Simulation summary

* β-trisilicon tetranitride, substitutional Sn impurity at the Si site, using elemental reference phases for the atomic chemical potentials: r2SCAN with HSE06 band edges (remark: not converged with the cell's size; not checked against measurements) midgap formation energy 4.46 eV, defect charge state q (EF at midgap) 0.00 e
* cubic dysprosium sesquioxide, Zn at an interstitial site, using elemental reference phases for the atomic chemical potentials: r2SCAN with HSE06 band edges (remark: a lower state may be missing; the guest's 4f shell is frozen; not checked against measurements) midgap formation energy 1.69 eV, defect charge state q (EF at midgap) 2 e
* cubic zinc telluride, substitutional Ag impurity at the Zn site, using elemental reference phases for the atomic chemical potentials: r2SCAN+rVV10 with HSE06 band edges (remark: not checked against measurements) midgap formation energy 0.89 eV, defect charge state q (EF at midgap) -1 e
* zinc blende indium monoarsenide [F-43m, #216], K at an interstitial site, using elemental reference phases for the atomic chemical potentials: r2SCAN+rVV10 with HSE06 band edges (remark: a lower state may be missing; not checked against measurements) midgap formation energy 0.47 eV, defect charge state q (EF at midgap) 1 e
* ZB gallium monoarsenide, substitutional Cl impurity at the As site, using elemental reference phases for the atomic chemical potentials: rev-vdW-DF2 with HSE06 band edges (remark: not checked against measurements) midgap formation energy 0.69 eV, defect charge state q (EF at midgap) 2 e
* wurtzite cadmium(II) selenide, substitutional B impurity at the Cd site, using elemental reference phases for the atomic chemical potentials: HSE06 hybrid DFT (remark: not checked against measurements) midgap formation energy 2.04 eV, defect charge state q (EF at midgap) 1 e, formation energy in the +1 charge state with the Fermi level at the valence band maximum 1.25 eV
* zinc blende carborundum, substitutional In impurity at the Si site, using elemental reference phases for the atomic chemical potentials: HSE06 hybrid DFT (remark: not checked against measurements) midgap formation energy 4.30 eV, defect charge state q (EF at midgap) -1 e, formation energy in the 0 charge state with the Fermi level at the valence band maximum 4.88 eV, formation energy in the -1 charge state with the Fermi level at the valence band maximum 5.41 eV
* α-Al2O3 [R-3c], La on Al's site, with the pure elements as reservoirs: HSE06 hybrid DFT (remark: a hybrid suits this metal reservoir poorly; not checked against measurements) midgap formation energy 3.28 eV, defect charge state q (EF at midgap) 0.00 e, formation energy in the +2 charge state with the Fermi level at the valence band maximum 2.08 eV, formation energy in the +1 charge state with the Fermi level at the valence band maximum 2.57 eV, formation energy in the 0 charge state with the Fermi level at the valence band maximum 3.28 eV
* 2H-tungsten(IV) sulfide [P63/mmc, #194], substitutional Zr impurity at the W site, using elemental reference phases for the atomic chemical potentials: r2SCAN+rVV10 with HSE06 band edges (remark: not checked against measurements) midgap formation energy -1.49 eV, defect charge state q (EF at midgap) -1 e
* zinc blende indium monophosphide, substitutional Ta impurity at the In site, using elemental reference phases for the atomic chemical potentials: r2SCAN+rVV10 with HSE06 band edges (remark: not checked against measurements) midgap formation energy 1.28 eV, defect charge state q (EF at midgap) 1 e
* rutile titanium(IV) oxide, substitutional Cr impurity at the Ti site, using elemental reference phases for the atomic chemical potentials: HSE06 hybrid DFT (remark: a hybrid suits this metal reservoir poorly; not checked against measurements) midgap formation energy 3.48 eV, defect charge state q (EF at midgap) -1 e, formation energy in the +2 charge state with the Fermi level at the valence band maximum 2.83 eV, formation energy in the +1 charge state with the Fermi level at the valence band maximum 3.35 eV, formation energy in the 0 charge state with the Fermi level at the valence band maximum 4.18 eV, formation energy in the -1 charge state with the Fermi level at the valence band maximum 5.19 eV
* zinc blende Ge0.5Si0.5 [F-43m, #216], substitutional Er impurity at the Ge site, using elemental reference phases for the atomic chemical potentials: rev-vdW-DF2 with HSE06 band edges (remark: the guest's 4f shell is frozen; not checked against measurements) midgap formation energy 1.83 eV, defect charge state q (EF at midgap) -1 e
* B-diniobium pentoxide [C2/c, #15], substitutional As impurity at the Nb site, using elemental reference phases for the atomic chemical potentials: HSE06 hybrid DFT (remark: a hybrid suits this metal reservoir poorly; not checked against measurements) midgap formation energy 6.57 eV, defect charge state q (EF at midgap) 0.00 e, formation energy in the +4 charge state with the Fermi level at the valence band maximum 1.89 eV, formation energy in the 0 charge state with the Fermi level at the valence band maximum 6.57 eV, formation energy in the -2 charge state with the Fermi level at the valence band maximum 12.52 eV
* romarchite (tin(II) oxide), Cl at an interstitial site, using elemental reference phases for the atomic chemical potentials: HSE06 hybrid DFT (remark: an unsure finite-size correction; a lower state may be missing; not checked against measurements) midgap formation energy 0.64 eV, defect charge state q (EF at midgap) 1 e, formation energy in the +1 charge state with the Fermi level at the valence band maximum 0.47 eV
* AlSb [F-43m], interstitial Ru, in the growth that favours it most, with chemical potentials relative to the elements of -1.3 eV for Ru: r2SCAN+rVV10 with HSE06 band edges (remark: a lower state may be missing; not checked against measurements) midgap formation energy 3.16 eV
* cubic strontium titanium trioxide, Mo at an interstitial site, using elemental reference phases for the atomic chemical potentials: rev-vdW-DF2 with HSE06 band edges (remark: a lower state may be missing; an unsure finite-size correction; not checked against measurements) midgap formation energy 1.58 eV, defect charge state q (EF at midgap) 6 e
* zinc-blende InSb [F-43m], interstitial H, with the pure elements as reservoirs: rev-vdW-DF2 with HSE06 band edges (remark: an unsure finite-size correction; not checked against measurements) midgap formation energy 0.89 eV, defect charge state q (EF at midgap) 1 e
* ordered Ge0.25Si0.75 [P-4m2, #115], substitutional Au impurity at the Si site, ordered alloy, host site 2g (neighbors: 2 × Si, 2 × Ge, ⟨d⟩ = 2.38 Å), μi = μi(pure element): r2SCAN with HSE06 band edges (remark: not checked against measurements) midgap formation energy 1.73 eV, defect charge state q (EF at midgap) 0.00 e
* ordered Hf0.5Zr0.5O2 [P-1, #2], Cu at an interstitial site, atomically ordered alloy, each species in equilibrium with its pure elemental phase: r2SCAN with HSE06 band edges (remark: a lower state may be missing; not checked against measurements) midgap formation energy 2.28 eV, defect charge state q (EF at midgap) 1 e
* tetragonal barium metatitanate, substitutional Sb impurity at the Ti site, using elemental reference phases for the atomic chemical potentials: r2SCAN with HSE06 band edges (remark: the perfect host is probably unstable at 0 K; not checked against measurements) midgap formation energy 4.89 eV, defect charge state q (EF at midgap) 1 e
* magnesium monoxide [Fm-3m, #225], substitutional Cl impurity at the O site, using elemental reference phases for the atomic chemical potentials: HSE06 hybrid DFT (remark: not checked against measurements) midgap formation energy 4.50 eV, defect charge state q (EF at midgap) 1 e, formation energy in the +1 charge state with the Fermi level at the valence band maximum 1.23 eV
* ceria (ceric oxide), substitutional Nb impurity at the Ce site, using elemental reference phases for the atomic chemical potentials: rev-vdW-DF2 with HSE06 band edges (remark: not checked against measurements) midgap formation energy 2.07 eV, defect charge state q (EF at midgap) 1 e
* cubic yttrium sesquioxide, substitutional Cd impurity at the Y site, substitutional 8a site bonded to 6 O, mean bond length at the site 2.28 Å, atoms exchanged with the pure elemental phases: r2SCAN with HSE06 band edges (remark: not checked against measurements) midgap formation energy 6.80 eV, defect charge state q (EF at midgap) -1 e
* HfO2 [Pca21], C on Hf's site, with the pure elements as reservoirs: r2SCAN with HSE06 band edges (remark: not checked against measurements) midgap formation energy 9.53 eV, defect charge state q (EF at midgap) 0.00 e